DFT-LDA gives Y- and Ta-codoped o-Hf$_{0.5}$Zr$_{0.5}$O$_2$ (Pca2₁), Y at 6.25% and Ta at 6.25% of the cation sublattice (zero pressure, one Hf$_{14}$Zr$_{14}$Y$_2$Ta$_2$O$_{64}$ SQS) an average clamped static dielectric constant of 23.2, a clamped static relative permittivity along a (long axis) of 20.5, a static dielectric constant along b at fixed strain of 25.7 and a static dielectric constant along the polar c axis at fixed strain of 23.4.
r2SCAN+rVV10 with PBEsol's Born charges and ε∞ predicts that the Sr$_3$Ti$_2$O$_7$ member of the Ruddlesden-Popper homologous series ((001) film at +2% biaxial strain, space group Fmm2, the ideal Ruddlesden-Popper cell's axes a ≤ b, single domain at 0 K and fixed strain) (remark: this method missed its lab check; functionals give different space groups; the cell is polar, so this may be a frozen ferroelectric's response) has a mean static relative permittivity of 97.8, a static ε$_r$ perpendicular to the film surface of 23.6, an a-axis static dielectric constant of 135, a static κ along the b axis of 135 and a c-axis static dielectric constant of 23.6.
DFT-LDA predicts that tetragonal (P42/nmc) Hf$_{0.5}$Zr$_{0.5}$O$_2$ co-doped with La on 6.25% and Si on 3.12% of the cation sites, with compensating vacancies on 1.56% of the O sites (zero pressure, one Zr$_{15}$Hf$_{14}$La$_2$SiO$_{63}$ SQS) (remark: the same calculation in r2SCAN+rVV10 missed its lab check) has an average clamped static dielectric constant of 34.6, an ε$_{min}$^S (static, smallest principal value) of 24.2, an intermediate principal clamped static permittivity ε^S of 38.0 and a greatest principal value of the static relative permittivity tensor at zero strain change of 41.4.
r2SCAN+rVV10 gives ZrO$_2$ (polar orthorhombic Pca2₁) doped with Ca on 3.12% of the cation sublattice and charge-balanced by vacancies on 1.56% of O sites ((111) thin film under -2% biaxial strain, one quasirandom Zr$_{31}$CaO$_{63}$ supercell) (remark: not checked against measurements) an average clamped static dielectric constant of 24.3, a clamped out-of-plane dielectric constant of the film (static) of 26.0, a mean optical dielectric constant of 4.99, a clamped static relative permittivity along a (long axis) of 20.3, a static dielectric constant along b at fixed strain of 24.6 and a static dielectric constant along the polar c axis at fixed strain of 28.1.
GGA-PBEsol predicts that ZrO$_2$ in the tetragonal P42/nmc structure with Ni replacing 3.12% of the cations, charge-balanced by vacancies on 1.56% of the O sites (zero pressure, one Zr$_{31}$NiO$_{63}$ SQS) (remark: the same calculation in r2SCAN+rVV10 missed its lab check) has an average clamped static dielectric constant of 51.0, an ε$_{min}$^S (static, smallest principal value) of 20.6, an intermediate principal clamped static permittivity ε^S of 62.8 and a greatest principal value of the static relative permittivity tensor at zero strain change of 69.6.
DFT-LDA predicts that ZrO$_2$ (polar orthorhombic Pca2₁) doped with Y on 6.25% of the cation sublattice and charge-balanced by vacancies on 1.56% of O sites (zero pressure, one Zr$_{30}$Y$_2$O$_{63}$ SQS) has an average clamped static dielectric constant of 25.0, a mean optical dielectric constant of 5.40, a clamped static relative permittivity along a (long axis) of 21.1, a static dielectric constant along b at fixed strain of 26.3 and a static dielectric constant along the polar c axis at fixed strain of 27.7.
GGA-PBEsol predicts that Y,Gd-codoped polar orthorhombic (Pca2_1) ZrO$_2$ with Y on 6.25% and Gd on 6.25% of the cation sites and compensating vacancies on 3.12% of the O sites (zero pressure, one Zr$_{28}$Y$_2$Gd$_2$O$_{62}$ SQS) (remark: a more distorted form of the stress-free polar phase is lower) has an average clamped static dielectric constant of 27.3, a clamped static relative permittivity along a (long axis) of 21.8, a static dielectric constant along b at fixed strain of 27.5 and a static dielectric constant along the polar c axis at fixed strain of 32.7.
r2SCAN+rVV10 predicts that ZrO$_2$ in the tetragonal P42/nmc structure with Sr replacing 6.25% of the cations, charge-balanced by vacancies on 3.12% of the O sites (zero pressure, one Zr$_{30}$Sr$_2$O$_{62}$ SQS) (remark: this method missed its lab check; functionals disagree widely) has an average clamped static dielectric constant of 49.8, an ε$_{min}$^S (static, smallest principal value) of 23.7, an intermediate principal clamped static permittivity ε^S of 48.2 and a greatest principal value of the static relative permittivity tensor at zero strain change of 77.4.
r2SCAN+rVV10 gives Y- and V-codoped o-ZrO$_2$ (Pca2₁), Y at 9.38% and V at 9.38% of the cation sublattice (zero pressure, one Zr$_{26}$Y$_3$V$_3$O$_{64}$ SQS) (remark: the polar phase is strongly distorted) an average clamped static dielectric constant of 38.8, a clamped static relative permittivity along a (long axis) of 30.4, a static dielectric constant along b at fixed strain of 34.8 and a static dielectric constant along the polar c axis at fixed strain of 51.4.
DFT-LDA gives monoclinic (P21/c) HfO2 with Ce on 6.25% of the cation sites, with the dopants filling adjacent cation planes in turn, normal to the polar phase's b axis (stress-free, Hf30Ce2O64 cell) an average clamped static dielectric constant of 18.4, an ε$_{min}$^S (static, smallest principal value) of 15.1, an intermediate principal clamped static permittivity ε^S of 19.0 and a greatest principal value of the static relative permittivity tensor at zero strain change of 21.0.
r²SCAN predicts that P42/nmc tetragonal Hf$_{0.5}$Zr$_{0.5}$O$_2$ containing 3.12% gadolinium and 3.12% tantalum on the metal sites (zero pressure, one Hf$_{15}$Zr$_{15}$GdTaO$_{64}$ SQS) (remark: the same calculation in r2SCAN+rVV10 missed its lab check; the cell is held, and may deform if free; functionals disagree widely) has an average clamped static dielectric constant of 91.2, an ε$_{min}$^S (static, smallest principal value) of 18.3, an intermediate principal clamped static permittivity ε^S of 114.3 and a greatest principal value of the static relative permittivity tensor at zero strain change of 140.9.
GGA-PBEsol predicts that HfO$_2$ (polar orthorhombic Pca2₁) doped with Al on 6.25% of the cation sublattice and charge-balanced by vacancies on 1.56% of O sites ((111) thin film under +1% biaxial strain, one quasirandom Hf$_{30}$Al$_2$O$_{63}$ supercell) (remark: not checked against measurements) has an average clamped static dielectric constant of 24.3, a clamped out-of-plane dielectric constant of the film (static) of 25.3, a mean optical dielectric constant of 5.02, a clamped static relative permittivity along a (long axis) of 20.5, a static dielectric constant along b at fixed strain of 25.8 and a static dielectric constant along the polar c axis at fixed strain of 26.7.
DFT-LDA predicts that a perovskite SrTiO$_3$ supercell of 8 formula units with 1 Ti replaced by Sc and another 1 by Ta (most stable configuration found, fully relaxed cell, monoclinic Cm, pseudocubic a ≤ b ≤ c, monodomain, constant strain, T = 0 K) (remark: the same calculation in r2SCAN+rVV10 missed its lab check; a very soft mode makes the permittivity uncertain along one axis; functionals give different space groups; the cell is polar, so this may be a frozen ferroelectric's response; omits the quantum motion that keeps real SrTiO3 non-polar) has a mean static relative permittivity of 451, an a-axis static dielectric constant of 101, a static κ along the b axis of 630 and a c-axis static dielectric constant of 630.
HSE gives O-deficient La-doped monoclinic ZrO$_2$ (P21/c), 6.25% of cations replaced by La, 1.56% of O sites vacant to balance the dopant and 3.12% more vacant and uncompensated (zero pressure, one Zr$_{30}$La$_2$O$_{61}$ SQS) (remark: not checked against measurements) an average clamped static dielectric constant of 20.4, a mean optical dielectric constant of 4.92, an ε$_{min}$^S (static, smallest principal value) of 17.2, an intermediate principal clamped static permittivity ε^S of 21.1 and a greatest principal value of the static relative permittivity tensor at zero strain change of 23.0.
r2SCAN+rVV10 with PBEsol's Born charges and ε∞ gives a rutile TiO$_2$ supercell (8 formula units) with 1 Si substituting for Ti (stress-free, space group C2/m, the ideal rutile cell's axes a ≤ b, single domain at 0 K and fixed strain) (remark: this method missed its lab check; undoped rutile TiO2 comes out much too soft) a mean static relative permittivity of 96.2, an a-axis static dielectric constant of 85.2, a static κ along the b axis of 85.2 and a c-axis static dielectric constant of 118.
r²SCAN predicts that P42/nmc tetragonal ZrO$_2$ containing 6.25% yttrium and 6.25% tantalum on the metal sites (-2% biaxial strain relative to the polar phase's (001) plane, lowest-energy orientation for this phase, one Zr$_{28}$Y$_2$Ta$_2$O$_{64}$ SQS cell) (remark: the same calculation in r2SCAN+rVV10 missed its lab check) has an average clamped static dielectric constant of 49.1, a total (electronic + ionic) out-of-plane dielectric constant at fixed strain, with the fourfold axis normal to the film of 20.1, an ε$_{min}$^S (static, smallest principal value) of 20.1, an intermediate principal clamped static permittivity ε^S of 58.9 and a greatest principal value of the static relative permittivity tensor at zero strain change of 68.2.
r²SCAN predicts that P42/nmc tetragonal ZrO$_2$ containing 3.12% calcium and 3.12% molybdenum on the metal sites (zero pressure, one Zr$_{30}$CaMoO$_{64}$ SQS) (remark: the same calculation in r2SCAN+rVV10 missed its lab check) has an average clamped static dielectric constant of 45.5, an ε$_{min}$^S (static, smallest principal value) of 20.3, an intermediate principal clamped static permittivity ε^S of 54.6 and a greatest principal value of the static relative permittivity tensor at zero strain change of 61.6.
r²SCAN predicts that ZrO$_2$, tetragonal, S.G. P42/nmc (epitaxially strained to the (001) plane of the polar phase at -3% biaxial strain, in its own lowest-energy orientation) (remark: the same calculation in r2SCAN+rVV10 missed its lab check) has an average clamped static dielectric constant of 44.0, a total (electronic + ionic) out-of-plane dielectric constant at fixed strain, with the fourfold axis normal to the film of 17.6, an ε$_{min}$^S (static, smallest principal value) of 17.6, an intermediate principal clamped static permittivity ε^S of 50.6 and a greatest principal value of the static relative permittivity tensor at zero strain change of 63.8.
DFT-LDA gives Hf$_{0.75}$Zr$_{0.25}$O$_2$ in the tetragonal P42/nmc structure with Sr replacing 6.25% of the cations, charge-balanced by vacancies on 3.12% of the O sites (zero pressure, one Hf$_{23}$Zr$_7$Sr$_2$O$_{62}$ SQS) (remark: the same calculation in r2SCAN+rVV10 missed its lab check; the tetragonal cell is distorted, and is tetragonal only on average; linear only in small fields) an average clamped static dielectric constant of 39.7, an ε$_{min}$^S (static, smallest principal value) of 27.3, an intermediate principal clamped static permittivity ε^S of 34.0 and a greatest principal value of the static relative permittivity tensor at zero strain change of 57.8.
r²SCAN gives HfO$_2$ (polar orthorhombic Pca2₁) doped with Gd on 6.25% of the cation sublattice and charge-balanced by vacancies on 1.56% of O sites ((001) thin film under -1% biaxial strain, one quasirandom Hf$_{30}$Gd$_2$O$_{63}$ supercell) (remark: not checked against measurements) an average clamped static dielectric constant of 21.1, a clamped out-of-plane dielectric constant of the film (static) of 22.4, a mean optical dielectric constant of 4.67, a clamped static relative permittivity along a (long axis) of 18.6, a static dielectric constant along b at fixed strain of 22.1 and a static dielectric constant along the polar c axis at fixed strain of 22.4.
r²SCAN gives HfO$_2$ (polar orthorhombic Pca2₁) doped with La on 12.5% of the cation sublattice and charge-balanced by vacancies on 3.12% of O sites ((001) thin film under 0% biaxial strain, one quasirandom Hf$_{28}$La$_4$O$_{62}$ supercell) (remark: not checked against measurements) an average clamped static dielectric constant of 24.8, a clamped out-of-plane dielectric constant of the film (static) of 27.3, a mean optical dielectric constant of 4.64, a clamped static relative permittivity along a (long axis) of 22.5, a static dielectric constant along b at fixed strain of 24.6 and a static dielectric constant along the polar c axis at fixed strain of 27.3.
r2SCAN+rVV10 predicts that monoclinic P21/c HfO$_2$ with 9.38% cation-site Pb doping and 4.69% of O sites vacant for charge compensation (zero pressure, one Hf$_{29}$Pb$_3$O$_{61}$ SQS) has an average clamped static dielectric constant of 19.4, an ε$_{min}$^S (static, smallest principal value) of 16.7, an intermediate principal clamped static permittivity ε^S of 20.5 and a greatest principal value of the static relative permittivity tensor at zero strain change of 20.9.
GGA-PBEsol gives monoclinic P21/c ZrO$_2$ with 3.12% cation-site Zn doping and 1.56% of O sites vacant for charge compensation (+2% biaxial strain relative to the polar phase's (111) plane, lowest-energy orientation for this phase, one Zr$_{31}$ZnO$_{63}$ SQS cell) (remark: not checked against measurements) an average clamped static dielectric constant of 22.1, a static permittivity normal to the film at fixed strain, with its long axis at about 55° to the film's normal, its twofold axis at about 55° to the film's normal and the normal within its obtuse angle of 23.2, a mean optical dielectric constant of 5.43, an ε$_{min}$^S (static, smallest principal value) of 18.9, an intermediate principal clamped static permittivity ε^S of 23.3 and a greatest principal value of the static relative permittivity tensor at zero strain change of 24.3.
DFT-LDA predicts that SrTiO$_3$ (perovskite) ((111) film clamped to the lattice of CaRuO3, space group P-1, pseudocubic axes a ≤ b ≤ c, single domain at 0 K and fixed strain) (remark: the same calculation in r2SCAN+rVV10 missed its lab check; functionals disagree over twofold along one direction; omits the quantum motion that keeps real SrTiO3 non-polar) has a mean static relative permittivity of 184, a static ε$_r$ perpendicular to the film surface of 218, an a-axis static dielectric constant of 186, a static κ along the b axis of 189 and a c-axis static dielectric constant of 177.